- MgTe2 [Pbca], temperature: 300: Boltzmann equation in r2SCAN+rVV10 BTE-calculated mean phonon thermal conductivity κph at room temperature using the r²SCAN functional 2.99 W/mK, smallest principal value of the lattice thermal conductivity tensor at room temperature from the Boltzmann transport equation with r²SCAN 2.87 W/mK, lattice thermal conductivity anisotropy ratio κ_max/κ_min at room temperature (BTE, r2SCAN) 1.08, ⟨Γ/ω⟩ (phonon BTE, r2SCAN, 300 K) 1.31 %, wave-like tunneling fraction of the lattice thermal conductivity at room temperature from the Boltzmann transport equation with r2SCAN 4.22 %
- BrLuO [R-3m], temperature: 300: Boltzmann equation in r2SCAN+rVV10 BTE-calculated mean phonon thermal conductivity κph at room temperature using the r²SCAN functional 11.67 W/mK, smallest principal value of the lattice thermal conductivity tensor at room temperature from the Boltzmann transport equation with r²SCAN 1.54 W/mK, lattice thermal conductivity anisotropy κ_max/κ_min at room temperature (dispersion-corrected r2SCAN) 10.9, mean phonon Γ/ω (r2SCAN+vdW, 300 K) 0.9 %, wave-like tunneling fraction of the lattice thermal conductivity at room temperature from the Boltzmann transport equation with r2SCAN 1.00 %
- Bi3Ge3LaS9Se3 [R3c], temperature: 300: Boltzmann equation in r2SCAN BTE-calculated mean phonon thermal conductivity κph at room temperature using the r²SCAN functional 0.44 W/mK, smallest principal value of the lattice thermal conductivity tensor at room temperature from the Boltzmann transport equation with r²SCAN 0.42 W/mK, lattice thermal conductivity anisotropy ratio κ_max/κ_min at room temperature (BTE, r2SCAN) 1.06, mode-averaged phonon linewidth normalized by frequency at room temperature with the r2SCAN meta-GGA 3.8 %, proportion of the phonon thermal conductivity due to interband tunnelling at room temperature in r2SCAN 40 %
- NaLi2Ga9Sn3P12 [P3m1], temperature: 300: Boltzmann equation in r2SCAN+rVV10 BTE-calculated mean phonon thermal conductivity κph at room temperature using the r²SCAN functional 11.08 W/mK, mean phonon Γ/ω (r2SCAN+vdW, 300 K) 1.3 %, wave-like tunneling fraction of the lattice thermal conductivity at room temperature from the Boltzmann transport equation with r2SCAN 1.50 %
- Ga2GeP4Zn [I-42m], temperature: 300, grain: 20: Boltzmann equation in r2SCAN BTE-calculated mean phonon thermal conductivity κph at room temperature using the r²SCAN functional 56.23 W/mK, smallest principal value of the lattice thermal conductivity tensor at room temperature from the Boltzmann transport equation with r²SCAN 55.77 W/mK, lattice thermal conductivity anisotropy ratio κ_max/κ_min at room temperature (BTE, r2SCAN) 1.02, ⟨Γ/ω⟩ (phonon BTE, r2SCAN, 300 K) 0.63 %, wave-like tunneling fraction of the lattice thermal conductivity at room temperature from the Boltzmann transport equation with r2SCAN 0.32 %, isotropically averaged lattice contribution to the thermal conductivity for a crystallite size of 20 nm at room temperature (DFT, r2SCAN) 5.5 W/mK
- magnesium cadmium selenide (MgCdSe4) [R-3], temperature: 300: Boltzmann equation in r2SCAN+rVV10 BTE-calculated mean phonon thermal conductivity κph at room temperature using the r²SCAN functional 1.60 W/mK, smallest principal value of the lattice thermal conductivity tensor at room temperature from the Boltzmann transport equation with r²SCAN 1.58 W/mK, lattice thermal conductivity anisotropy ratio κ_max/κ_min at room temperature (BTE, r2SCAN) 1.04, ⟨Γ/ω⟩ (phonon BTE, r2SCAN, 300 K) 2.37 %, wave-like tunneling fraction of the lattice thermal conductivity at room temperature from the Boltzmann transport equation with r2SCAN 14.84 %
- rubidium thallium cadmium sulfide (RbTlCdS3) [Cc], temperature: 300: Boltzmann equation in r2SCAN+rVV10 BTE-calculated mean phonon thermal conductivity κph at room temperature using the r²SCAN functional 0.47 W/mK, smallest principal value of the lattice thermal conductivity tensor at room temperature from the Boltzmann transport equation with r²SCAN 0.31 W/mK, lattice thermal conductivity anisotropy ratio κ_max/κ_min at room temperature (BTE, r2SCAN) 1.80, mean phonon Γ/ω (r2SCAN+vdW, 300 K) 6.4 %, relative coherence contribution to the lattice thermal conductivity at room temperature (dispersion-corrected r2SCAN) 46 %
- S2Sc2Se [Immm], temperature: 300, grain: 20: Boltzmann equation in r2SCAN+rVV10 BTE-calculated mean phonon thermal conductivity κph at room temperature using the r²SCAN functional 10.35 W/mK, smallest principal value of the lattice thermal conductivity tensor at room temperature from the Boltzmann transport equation with r²SCAN 7.64 W/mK, lattice thermal conductivity anisotropy ratio κ_max/κ_min at room temperature (BTE, r2SCAN) 1.69, ⟨Γ/ω⟩ (phonon BTE, r2SCAN, 300 K) 1.38 %, wave-like tunneling fraction of the lattice thermal conductivity at room temperature from the Boltzmann transport equation with r2SCAN 1.46 %, average lattice thermal conductivity at room temperature for a grain size of 20 nm (r2SCAN+rVV10) 4 W/mK
- Al2SeSi [I-42d], temperature: 300, grain: 20: Boltzmann equation in r2SCAN+rVV10 BTE-calculated mean phonon thermal conductivity κph at room temperature using the r²SCAN functional 18.69 W/mK, smallest principal value of the lattice thermal conductivity tensor at room temperature from the Boltzmann transport equation with r²SCAN 17.89 W/mK, lattice thermal conductivity anisotropy ratio κ_max/κ_min at room temperature (BTE, r2SCAN) 1.07, ⟨Γ/ω⟩ (phonon BTE, r2SCAN, 300 K) 0.79 %, wave-like tunneling fraction of the lattice thermal conductivity at room temperature from the Boltzmann transport equation with r2SCAN 0.77 %, average lattice thermal conductivity at room temperature for a grain size of 20 nm (r2SCAN+rVV10) 4.18 W/mK
- Be2SiO4 [I-42d], temperature: 300, grain: 20: Boltzmann equation in r2SCAN BTE-calculated mean phonon thermal conductivity κph at room temperature using the r²SCAN functional 85.17 W/mK, smallest principal value of the lattice thermal conductivity tensor at room temperature from the Boltzmann transport equation with r²SCAN 84.28 W/mK, lattice thermal conductivity anisotropy ratio κ_max/κ_min at room temperature (BTE, r2SCAN) 1.02, ⟨Γ/ω⟩ (phonon BTE, r2SCAN, 300 K) 0.31 %, wave-like tunneling fraction of the lattice thermal conductivity at room temperature from the Boltzmann transport equation with r2SCAN 0.73 %, isotropically averaged lattice contribution to the thermal conductivity for a crystallite size of 20 nm at room temperature (DFT, r2SCAN) 18.1 W/mK
- copper mercury aluminum telluride (CuHg2AlTe4) [I-42m], temperature: 300: Boltzmann equation in r2SCAN BTE-calculated mean phonon thermal conductivity κph at room temperature using the r²SCAN functional 1.53 W/mK, smallest principal value of the lattice thermal conductivity tensor at room temperature from the Boltzmann transport equation with r²SCAN 1.06 W/mK, lattice thermal conductivity anisotropy ratio κ_max/κ_min at room temperature (BTE, r2SCAN) 1.68, ⟨Γ/ω⟩ (phonon BTE, r2SCAN, 300 K) 4.00 %, wave-like tunneling fraction of the lattice thermal conductivity at room temperature from the Boltzmann transport equation with r2SCAN 5.38 %
- thallium bismuth sulfide (TlBiS4) [Ibca], temperature: 300: Boltzmann equation in r2SCAN+rVV10 BTE-calculated mean phonon thermal conductivity κph at room temperature using the r²SCAN functional 0.80 W/mK, smallest principal value of the lattice thermal conductivity tensor at room temperature from the Boltzmann transport equation with r²SCAN 0.55 W/mK, lattice thermal conductivity anisotropy ratio κ_max/κ_min at room temperature (BTE, r2SCAN) 1.81, ⟨Γ/ω⟩ (phonon BTE, r2SCAN, 300 K) 5.20 %, wave-like tunneling fraction of the lattice thermal conductivity at room temperature from the Boltzmann transport equation with r2SCAN 25.00 %